According to r2SCAN+rVV10 with HSE06 band edges, a V_{Te} center in BaGaAlTe4 in P4/nbm, #125 (Δμ at the growth limit of lowest defect ΔHf) (remark: further charges may be stable) has a defect formation energy at mid-gap of 1.91 eV.
According to r2SCAN, the LaNiSb (10-10) surface in P6_3/mmc, #194 (outermost layer NiSb, subsurface 2 La) has a surface formation energy of 1.2 J/m2.
At the DD-RSH-CAM level, a V_{P} center in BeZnSi2P4 in I-4, #82 shows a (0/1+) defect level above the top of the valence band of 0.82 eV, a (0/1+) defect level below the bottom of the conduction band of 1.20 eV, a (1-/0) defect level above the top of the valence band of 1.34 eV and a (1-/0) defect level below the bottom of the conduction band of 0.67 eV.
At the HSE06 level, a N_{O} center in LiInMo3O8 in P3m1, #156 (crystallographic site 3d, (x, y, z) = (0.5, 0.5, 0.32)) shows a (0/1+) defect level above the top of the valence band of 0.46 eV, a (0/1+) defect level below the bottom of the conduction band of 2.22 eV, a (1-/0) defect level above the top of the valence band of 1.07 eV and a (1-/0) defect level below the bottom of the conduction band of 1.61 eV.
At the r2SCAN level, the Ti8GaC4 (310) surface in I4/m, #87 (outermost layer Ti, subsurface Ti) shows a surface formation energy of 2.1 J/m2.
At the r2SCAN level, the SrV6O11 (10-11) surface in P6_3/mmc, #194 (outermost layer half a plane of O, subsurface V) shows an electron work function of 3.7 eV.
According to r2SCAN, the (110) surface of LiGe2N3 in Cmc21 (ending in LiGeN over N, from the bulk band edges) has an electron affinity (EA) of 2.5 eV.
According to r2SCAN, the Ca2MgIr4Ge3 (001) surface in P-4m2, #115 (outermost layer Ca, subsurface Ir) has an electron work function of 2.7 eV.
According to r2SCAN+rVV10 with HSE06 band edges, a V_{N} center in C18H18Br2N2 in P2_1/c, #14 (assuming phase equilibrium with the bulk decomposition products) (remark: Its formation energy is below zero at every Fermi level, so either the crystal takes up this defect in bulk, or a competing phase that would limit it isn't listed) has a defect formation energy at mid-gap of -0.46 eV.
According to r2SCAN, the Np2Se5 (101) surface in P4_2/nmc, #137 (outermost layer half a plane of Se, subsurface NpSe) has a vertical relaxation of surface selenium (negative towards the centre of the slab) of -0.01 angstrom.
According to r2SCAN, the SrAu4Al8Si (100) surface in P4mm, #99 (outermost layer Au2Al4Si, subsurface SrAu2Al4 and, on the other side, outermost layer SrAu2Al4, subsurface Au2Al4Si) has a surface energy averaged over both terminations of 1.22 J/m2 and an average of the principal surface stresses (mean of both faces, tension positive) of 1.1 N/m.
According to r2SCAN+rVV10 with HSE06 band edges, a Ce_{In} center in InAsSe3 in Cmc2_1, #36 (remark: further charges may be stable) has a number of unpaired electrons (q = +1) of 0.00 and a number of unpaired electrons (q = 0) of 1.
At the r2SCAN level, the LaPdSnGe (001) surface in Cmcm, #63 (outermost layer LaPdSnGe, subsurface LaPdSnGe) shows an isotropic surface stress f (tensile positive) of 2.2 N/m.
According to r2SCAN with HSE06 band edges, a F_{Se} center in chalcopyrite silver gallium selenide (Δμ at the growth limit of lowest defect ΔHf) has a defect formation energy ΔHD,q (q = +1, EF = EV) of 0.53 eV and a defect formation energy ΔHD,q (q = -1, EF = EV) of 2.78 eV.
According to HSE06, B on Si's site next to interstitial H in Si2N2O in Cmc21 has a binding energy for B_{Si}⁰ + H_{i}¹⁺ ⇌ (B_{Si}-H_{i})¹⁺ (positive means attraction) of 0.62 eV and a binding energy for B_{Si}¹⁻ + H_{i}¹⁺ ⇌ (B_{Si}-H_{i})⁰ (positive means attraction) of 1.57 eV.
At the r2SCAN+rVV10 level, Li2SnGeCl6 in R3, #146 shows an energy above hull (E_hull) of 24 meV per atom, an energy of cohesion of 3.34 eV atom⁻¹, a theoretical density of 2.85 g/cm³ and a ΔHf (incl. SOC) of -1.477 eV atom⁻¹.